Crystal, Case, Theory, Remark, Activation energy Ea (reference: reactants adsorbed separately) [eV]
reaction N2H4* + F* → NH2NH* + HF* on Mo(110) precovered with 10.7 F per nm², supercell area of 1.12 nm², optB88-vdW//rev-vdW-DF2, "the same calculation in rev-vdW-DF2 missed its lab check on clean surfaces' barriers; the layer rearranges into a higher form than its reference, and a lower one may exist; the layer has a lower arrangement that the search missed", 1.33
reaction Ru(PhEt)(chd)* + O* → Ru(cyclo[C(CHCH3)CHCHCHCHCH])(chd)* + OH* on Ru(0001), "PhEt: ethylbenzene, chd: 1,3-cyclohexadiene", r²SCAN+rVV10//rev-vdW-DF2, the same calculation in rev-vdW-DF2 missed its lab check, 1.51
reaction Rh(CH2CHCHCH2)(Cp)* + O* → Rh(Cp)* + CH2CHCHCH2O* on Rh(211), -, r²SCAN+rVV10//rev-vdW-DF2, "the same calculation in rev-vdW-DF2 missed its lab check; the path may rise further; a much lower path may exist; only an estimate, as no saddle converged; the slab's lower magnetic state isn't used", 1.83
CHCH2CCCHCHC + O → CHCHCCCHCHC + OH reaction with all species adsorbed on Ir(211), -, r²SCAN+rVV10//rev-vdW-DF2, the same calculation in rev-vdW-DF2 missed its lab check, 1.00